DFT results

formula & symmetry & case & theory & remark & result & observed \\
\hline
TaW2 & Fmmm & (100) surface, 8.0 Å film & PBEsol & doubtful: the cells may differ in a second way, such as a distortion that only some of them made, so their differences needn't come from the stated change & density of states within about 0.2 eV of the Fermi energy 0.982 states/eV per atom & - \\
GeCo & #221 & (110) surface, 10.4 Å thick & LDA & - & density of states within about 0.2 eV of the Fermi energy 0.814 states/eV per atom; spin polarization P close to the Fermi level -0.86 %; largest local magnetic moment (spin contribution) 0.506 Bohr magnetons & - \\
AlCo$_2$Ta & #123 & - & PBE & - & density of states within about 0.2 eV of the Fermi energy 0.709 states/eV per atom; mean magnitude of the group velocity on the Fermi surface 3.773 10⁵ m/s & - \\
Ga$_3$Ta$_2$ & #83 & (100) surface, 9.5 Å thick & r2SCAN & - & density of states within about 0.2 eV of the Fermi energy 0.433 states/eV per atom & - \\
orthorhombic CrB & - & - & rev-vdW-DF2 & - & density of states within about 0.2 eV of the Fermi energy 0.670 states/eV per atom; mean magnitude of the group velocity on the Fermi surface 3.369 10⁵ m/s & - \\
Ni$_2$Pt & #164 & (10-11) surface, 4.3 Å thick & PBE & - & density of states within about 0.2 eV of the Fermi energy 1.717 states/eV per atom; spin polarization P close to the Fermi level -65.53 %; largest local magnetic moment (spin contribution) 0.857 Bohr magnetons & - \\
Mo & #229 & (110) surface, 8.9 Å thick & r2SCAN & - & density of states within about 0.2 eV of the Fermi energy 0.878 states/eV per atom & - \\
CoRh & #166 & (10-10) surface, 6.1 Å thick & PBEsol & - & density of states within about 0.2 eV of the Fermi energy 1.641 states/eV per atom; spin polarization P close to the Fermi level -31.56 %; largest local magnetic moment (spin contribution) 2.050 Bohr magnetons & - \\
VTiS$_2$ & - & (010) film, thickness: approx. 12 Å, indexing: ordered cell, substitution: Cr for outermost Ti & PBEsol & doubtful & density of states within about 0.2 eV of the Fermi energy 0.589 states/eV per atom; spin polarization P close to the Fermi level 9.55 %; largest local magnetic moment (spin contribution) 2.341 Bohr magnetons & - \\
FeNi & #123 & - & PBE & - & density of states within about 0.2 eV of the Fermi energy 1.159 states/eV per atom; spin polarization P close to the Fermi level -57.62 %; largest local magnetic moment (spin contribution) 2.533 Bohr magnetons & Fe0.5Ni0.5 (alloy, Fm-3m): ordered moment = 2.54 μB (single crystal, for Fe, 300 K, disordered, neutron scattering) \\
AlNbN2 & R-3m & (11-20) surface, 4.3 Å film & LDA & - & density of states within about 0.2 eV of the Fermi energy 0.342 states/eV per atom & - \\
B2 AlRu & #221 & (110) surface, 4.2 Å thick & LDA & doubtful & density of states within about 0.2 eV of the Fermi energy 1.568 states/eV per atom & - \\
RhSi & #14 & (010) surface, 9.2 Å thick & PBEsol & - & density of states within about 0.2 eV of the Fermi energy 0.300 states/eV per atom & - \\
Ru$_2$Rh & #164 & (10-10) surface, 11.7 Å thick & PW91 & - & density of states within about 0.2 eV of the Fermi energy 1.310 states/eV per atom & - \\
Ba2PdO3 & - & (100) film, about 10 Å thick, with Sr for the outermost Ba & r2SCAN & - & density of states within about 0.2 eV of the Fermi energy 0.281 states/eV per atom & - \\
D022 Ni$_3$V & - & - & PBEsol & - & density of states within about 0.2 eV of the Fermi energy 0.659 states/eV per atom; mean magnitude of the group velocity on the Fermi surface 2.740 10⁵ m/s & - \\